Simulation summary

Crystal; Space group; Case; Method; Remark; Result
Hf3ZrO8; P-42m; -; GGA-PBEsol; -; V/N 10.9 A^3/atom
Ge5STe4; No. 8; (010) surface, t_film = 6.1 Å; GGA-PBEsol; doubtful: it includes the strain energy of another functional's geometry; E_surf 0.46 J/m^2
CsRbSnBr4Cl2; No. 119; -; LDA; -; "maximum zone-centre phonon frequency ω_max of the modelled cell 284.0 cm^-1; energy of mixing ΔE_mix (reference states: CsRbSnBr6 and CsRbSnCl6, both in space group F-43m) 5.724 meV per atom"
monoclinic Bi2Pd; -; (001) surface, t_film = 5.6 Å; GGA-PBE; -; D(E) averaged from about 0.2 eV below to about 0.2 eV above EF 0.555 states/eV per atom
Cr2O2BrCl; -; sheet; HSEsol; -; magnetic moment per atom 1.00 μ_B/atom
Ti3Pb; No. 194; (0001) surface, t_film = 9.5 Å; GGA-PBE; -; work function φ 4.31 eV
In2TeSe; R3m; -; PBE+D3(BJ); -; bulk modulus K 25 GPa
RbNaMg2F6; No. 123; -; vdW-DF-cx; doubtful: it includes the strain energy of another functional's geometry; energy of mixing ΔE_mix (reference states: RbMgF3 and NaMgF3, both in space group Pm-3m) 5.685 meV per atom
BiSbSeTe2; No. 10; 2D slab, number of layers: 2; r²SCAN+D3(BJ); -; conduction band minimum below the vacuum level 4.43 eV
ZnHgSeTe; R3m; (11-20) surface, 8.6 Å film; optB86b-vdW; -; conduction band minimum below the vacuum level 4.35 eV
AlIn2GaTe2Se2; No. 5; -; AM05; -; E_form -0.25 eV per atom
ScInNb2O8; No. 3; neutral interstitial In, 24-atom supercell, referenced to the pure elements; SevenNet-0 (machine-learned potential); -; defect formation enthalpy ΔHf 3.99 eV